First-principles data

r2SCAN+rVV10 run on bismuth indium telluride Bi2InTe3 in I4/mmm finished: energy of formation = -0.11 eV/atom
r2SCAN+rVV10 run on Ti4CO2 in R-3m finished: energy of formation = -2.00 eV/atom